Calculated properties

With LAK on r2SCAN geometries, we obtain for an H atom (neighbours In at 1.86 Å (which has 4 O), In at 2.34 Å (5 O); nearest O at 2.83 and 2.90 Å) at interstitial H (charge -1; as H on metal; nearest metals In at 1.9 Å, In at 2.3 Å, Ga at 3.2 Å, In at 3.2 Å and In at 3.3 Å) in underdense amorphous InGaZnO4 of density 5.53 g/cm³ (remark: such values missed their lab check, which had only other elements; a learned potential made the glass; usually not the lowest form at this charge) a ²H NMR quadrupolar coupling parameter C_Q of 0.050 MHz and an EFG asymmetry parameter η of 0.13.